First-principles data

| Crystal | System | Theory | Remark | Result |
|---|---|---|---|---|
| SiO₂ (amorphous, surface OH: 4.1 nm⁻²) | band of the Si-O stretch of OH bonded to Hf and Si (mixed with the bend of OH bonded to Si; one mode per cell) at the reacting site after the step O-H* + HfCl4 → O-HfCl3* + HCl, cell area 1.5 nm² | rev-vdW-DF2 | not checked against measurements; one small patch, and a learned potential made the glass; the product may have lower forms | infrared intensity (per cell, field normal to the surface) 15 km/mol |
| H–Si(111) (one Si–H bond per surface Si) | band of the torsion of CH3 bonded to N (mixed with the torsion of CH3 bonded to C; Hf-N stretch of N bonded to two C and Hf; one mode per cell) at the reacting site after the step Si-H* + Hf(NEtMe)4 → Si-Hf(NEtMe)3* + HNEtMe, cell area 1.2 nm² | GGA-PBEsol | not checked against measurements; the product may have lower forms | infrared intensity (per cell, field normal to the surface) 0.1 km/mol |
| hydroxylated monoclinic HfO2(-111), with 2.3 terminal OH and 2.3 bridging OH per nm² | band of the bend of OH bonded to two Hf (the highest in wavenumber of 4 such; one mode per cell) at the reacting site before the step (O)2HfCl2* + H2O → (O)2HfCl(OH)* + HCl (earlier: HfCl4 binds at O-H and loses Cl as HCl, then the grafted group loses Cl as HCl to another O-H), 1.3 nm² cell | rev-vdW-DF2 | not checked against measurements | infrared intensity (per cell, field normal to the surface) 1.1 km/mol |
| H/Ge(100)-(2×1) at 1 ML coverage (one H on each dimerized Ge) | band of the rock of CH2 bonded to C and N (mixed with the rock of CH3 bonded to C; the lower in wavenumber of 2 such; 2 modes per cell) at the reacting site after the step Ge-H* + Hf(NEtMe)4 → Ge-Hf(NEtMe)3* + HNEtMe, cell area 1.3 nm² | rev-vdW-DF2 | not checked against measurements; the product may have lower forms | infrared intensity (per cell, field normal to the surface) 0.3 km/mol |
| (0001)-oriented α-Al₂O₃ with a hydroxylated surface (15.3 bridging OH sites/nm²) | band of the O-H stretch of OH bonded to two Al (the higher in wavenumber of 2 such; 3 modes per cell) at the reacting site before the step O-H* + SiMe3Cl → O-SiMe3* + HCl, cell area 1.4 nm² | GGA-PBEsol | not checked against measurements | infrared intensity (per cell, field normal to the surface) 35 km/mol |
| diamond C(111):H surface (one H per top-layer C) | band of the umbrella of CH3 bonded to Si (mixed with the bend of CH bonded to three C; 2 modes per cell) at the reacting site after the step C-H* + SiMe3(NMe2) → C-SiMe3* + HNMe2, cell area 0.9 nm² | r2SCAN+rVV10 | not checked against measurements; the product may have lower forms | infrared intensity (per cell, field normal to the surface) 5.6 km/mol |
| β-Si3N4(0001) with 6.0 NH2 and 6.0 NH per nm² | band of the skeletal bend at C bonded to Mo and O (mixed with the skeletal bend at Mo bonded to five C and N; the higher in wavenumber of 2 such; 2 modes per cell) at the reacting site after the step Mo(CO)6 → Mo(CO)5* + CO, 1.5 nm² cell | r2SCAN+rVV10 | not checked against measurements; the product may have lower forms | infrared intensity (per cell, field normal to the surface) 0.0 km/mol |
| NH₂/H-terminated AlN(101̄0) (one NH₂ on each surface Al, one H on each surface N) | band of the antisymmetric N-H stretch of hydrogen-bonded NH2 bonded to Al (one mode per cell) at the reacting site after the step N-H* + Hf(NMe2)4 → N-Hf(NMe2)3* + HNMe2, cell area 0.9 nm² | r2SCAN+rVV10 | not checked against measurements; noisy force constants; the product may have lower forms | infrared intensity (per cell, field normal to the surface) 5.7 km/mol |
| Mo(110) with no preadsorbed species | band of the Hf-Cl stretch of Cl bonded to Hf (one mode per cell) at the reacting site after the step HfCl4 → HfCl3* + Cl*, cell area 1.1 nm² | GGA-PBEsol | not checked against measurements; the product may have lower forms | infrared intensity (per cell, field normal to the surface) 20 km/mol |
| zinc-blende ZnS(110), with one H2S for each top Zn, a third of them split into SH and H | band of the S-H stretch of SH2 bonded to Zn (the 4th highest in wavenumber of 6 such; one mode per cell), 1.2 nm² cell | rev-vdW-DF2 | not checked against measurements | infrared intensity (per cell, field normal to the surface) 13 km/mol |
| otherwise H-covered 4H-SiC(11-20) | band of the Si-H stretch of SiH bonded to three C (mixed with the Si-H stretch of SiH3 bonded to C; the lower in wavenumber of 2 such; 2 modes per cell) at the reacting site after the step SiH4(g) → SiH3* + H* (at two bonded surface atoms (bare Si and bare C)), 1.1 nm² cell | GGA-PBEsol | not checked against measurements; the product may have lower forms; rough, from few k-points | infrared intensity (per cell, summed over both in-plane directions) 71 km/mol |